Within PBEsol+SOC, In5N4As in I-4m2 is found to have a near-Fermi-level density of states (DOS, window half-width ≈ 0.2 eV) of 0.146 states/eV per atom. ordered Hf0.25Zr0.5Ti0.25N in Pmm2, No. 25 was studied in r2SCAN+SOC, where its near-Fermi-level density of states (DOS, window half-width ≈ 0.2 eV) equals 0.358 states/eV per atom. Cu2In in C2/c, No. 15 (ε_biax = -1.2% in the (010) plane) was studied in DFT-PBEsol, where its near-Fermi-level density of states (DOS, window half-width ≈ 0.2 eV) equals 0.284 states/eV per atom, its E_strained − E_unstrained equals 2.393 meV/atom and its average in-plane stress (tensile positive) equals -2.146 GPa. Within DFT-PBEsol, LaIrZn in P-6m2, No. 187 is found to have a near-Fermi-level density of states (DOS, window half-width ≈ 0.2 eV) of 0.462 states/eV per atom, a mean carrier speed at the Fermi energy of 4.219 10⁵ m/s, an elastic stiffness c11 of 144.3 GPa, an elastic stiffness c12 of 149.3 GPa, an elastic stiffness c13 of 67.21 GPa and an elastic stiffness c33 of 110.1 GPa. LaPtNiSi in R3m, No. 160 (at the lattice parameters of LaPtNiAl) was studied in DFT-HSE06, where its near-Fermi-level density of states (DOS, window half-width ≈ 0.2 eV) equals 0.406 states/eV per atom and its mean carrier speed at the Fermi energy equals 6.895 10⁵ m/s. Hf2RuN3 in Immm was studied in rev-vdW-DF2, where its near-Fermi-level density of states (DOS, window half-width ≈ 0.2 eV) equals 0.250 states/eV per atom. Within r2SCAN+rVV10, ordered WOI0.5Br1.5 in P1, No. 1 is found to have a near-Fermi-level density of states (DOS, window half-width ≈ 0.2 eV) of 0.269 states/eV per atom. Si5C3Ge2 in I-4m2, No. 119 was studied in WC, where its near-Fermi-level density of states (DOS, window half-width ≈ 0.2 eV) equals 0.161 states/eV per atom. Ba2TiSnS6 in Fm-3m, No. 225 was studied in DFT-PBEsol, where its near-Fermi-level density of states (DOS, window half-width ≈ 0.2 eV) equals 0.210 states/eV per atom, its G_VRH equals 34.92 GPa, its Young's modulus (Voigt–Reuss–Hill average) equals 90.04 GPa, its elastic stiffness c11 equals 121.6 GPa, its elastic stiffness c12 equals 45.92 GPa and its elastic stiffness c44 equals 33.09 GPa. Within DFT (LDA), MoSbBi in I4/mmm, No. 139 (at 1 GPa) is found to have a near-Fermi-level density of states (DOS, window half-width ≈ 0.2 eV) of 0.552 states/eV per atom. PtAgCu2 in Fm-3m, No. 225 was studied in DFT-HSE06, where its near-Fermi-level density of states (DOS, window half-width ≈ 0.2 eV) equals 0.201 states/eV per atom and its mean carrier speed at the Fermi energy equals 11.05 10⁵ m/s. Within rev-vdW-DF2, Mo2RhCo in Pmmm, No. 47 (+1.2% [001] uniaxial strain) is found to have a near-Fermi-level density of states (DOS, window half-width ≈ 0.2 eV) of 0.664 states/eV per atom and a mean carrier speed at the Fermi energy of 4.554 10⁵ m/s. Ta2MoLi in P4/mmm, No. 123 (at the lattice parameters of Ta2MoZn) was studied in DFT-PBEsol, where its near-Fermi-level density of states (DOS, window half-width ≈ 0.2 eV) equals 0.812 states/eV per atom, its mean carrier speed at the Fermi energy equals 3.708 10⁵ m/s, its direction-averaged ωp equals 5.461 eV, its basal-plane Drude plasma energy ħω_p equals 5.601 eV, its free-carrier plasma energy in the c direction equals 5.171 eV and its (ρλ)_avg over directions equals 8.528 10⁻¹⁶ Ω m². CoPtSe4 in P2/m, No. 10 (+3% [010] uniaxial strain) was studied in sX-LDA, where its near-Fermi-level density of states (DOS, window half-width ≈ 0.2 eV) equals 0.255 states/eV per atom. Within vdW-DF-cx, TiS2 in I41/amd is found to have a near-Fermi-level density of states (DOS, window half-width ≈ 0.2 eV) of 0.257 states/eV per atom. Within DFT-HSE06, VPd2Ag in P4/mmm, No. 123 is found to have a near-Fermi-level density of states (DOS, window half-width ≈ 0.2 eV) of 0.475 states/eV per atom and a mean carrier speed at the Fermi energy of 6.712 10⁵ m/s. WN in Cm was studied in DFT-PBEsol, where its near-Fermi-level density of states (DOS, window half-width ≈ 0.2 eV) equals 0.131 states/eV per atom, its direction-averaged ωp equals 2.362 eV and its (ρλ)_avg over directions equals 41.55 10⁻¹⁶ Ω m². Within r2SCAN+rVV10, PdTeSe4 in C2/m, No. 12 is found to have a near-Fermi-level density of states (DOS, window half-width ≈ 0.2 eV) of 0.253 states/eV per atom, a G_VRH of 13.97 GPa, a Young's modulus (Voigt–Reuss–Hill average) of 37.12 GPa and a Poisson's ratio (Hill) of 0.329. Ti2Ru in I4/mmm, No. 139 was studied in vdW-DF3-opt1, where its near-Fermi-level density of states (DOS, window half-width ≈ 0.2 eV) equals 0.974 states/eV per atom and its mean carrier speed at the Fermi energy equals 3.180 10⁵ m/s. NbNi2Mg in P4/mmm was studied in LDA (VWN), where its near-Fermi-level density of states (DOS, window half-width ≈ 0.2 eV) equals 0.721 states/eV per atom and its mean carrier speed at the Fermi energy equals 3.244 10⁵ m/s. Within DFT (LDA), V2Pt3Zn in P4/mmm, No. 123 (-1.5% [001] uniaxial strain) is found to have a near-Fermi-level density of states (DOS, window half-width ≈ 0.2 eV) of 0.598 states/eV per atom, an E_strained − E_unstrained of 2.801 meV/atom and a uniaxial stress (tension positive) of -4.111 GPa. ordered Hf0.5Ti0.5Se2 in P2/m, No. 10 was studied in TM, where its near-Fermi-level density of states (DOS, window half-width ≈ 0.2 eV) equals 0.136 states/eV per atom. Within DFT-PBEsol, V2Al in Cmcm, No. 63 is found to have a near-Fermi-level density of states (DOS, window half-width ≈ 0.2 eV) of 0.891 states/eV per atom. Within DFT-PBEsol, Ti3Ir2NiZnAl2 in Amm2, No. 38 is found to have a near-Fermi-level density of states (DOS, window half-width ≈ 0.2 eV) of 0.599 states/eV per atom, a G_VRH of 79.61 GPa, a Young's modulus (Voigt–Reuss–Hill average) of 208.4 GPa, a Poisson's ratio (Hill) of 0.309, a longitudinal sound velocity vl (polycrystalline) of 5.629 km/s and a transverse elastic wave velocity in the polycrystal of 2.962 km/s.